transition-state theory on HSE06-D3(BJ)//r²SCAN+rVV10 gives the reaction AsH3(g) → AsH2* + H* (dissociative adsorption) at the two atoms of the upper terrace's last dimer (bare Si and bare Si) on otherwise H-covered Si(001)-2×1 with rebonded SB steps (4.73 nm² cell) (remark: r2SCAN+rVV10 missed its lab check on barriers) a log10 k (s⁻¹) for barrier crossing from the adsorbed state, 800 °C of 10.7 and a log10 k (s⁻¹) for barrier crossing from the adsorbed state, 1000 °C of 11.0.

transition-state theory on r²SCAN+rVV10 gives the reaction H* + H* → H2(g) (recombinative desorption) at the two atoms of one dimer (Si-H and Si-H) on otherwise clean Ge(001)-2×1, with its top layer of Si (2.56 nm² cell) (remark: this method missed its lab check on barriers) a log₁₀ of the first-order rate constant for barrier crossing at 300 °C, in s⁻¹ of -7.6, a log₁₀ of the first-order rate constant for barrier crossing at 400 °C, in s⁻¹ of -4.5 and a log₁₀ of the first-order rate constant for barrier crossing at 500 °C, in s⁻¹ of -2.1.

transition-state theory on HSE06-D3(BJ)//r²SCAN+rVV10 gives the etch step (*O)2SiF2 + H2O(g) + H2O(g) → (*O)SiF2(OH) + *OH + H2O(g) (H2O breaking the Si-O back bond, with a second H2O as the proton's relay; once the site has reacted with 1 HF) on a-SiO2 (4.1 OH/nm²) (Si center, neighbors before reaction F (1.57 Å), F (1.58 Å), O (1.60 Å) and O (1.61 Å), scission of the 1.61 Å bond, 1.45 nm² cell) (remark: r2SCAN+rVV10 missed its lab check on barriers; one patch of a glass that a learned potential made; one site of one small amorphous model; the surface is metastable, as it has a lower form) a log₁₀ of the surface reaction rate constant k (s⁻¹) from the adsorbed state at 25 °C of -4.6, a log₁₀ of the surface reaction rate constant k (s⁻¹) from the adsorbed state at 250 °C of 1.8 and a log₁₀ of the surface reaction rate constant k (s⁻¹) from the adsorbed state at 600 °C of 5.1.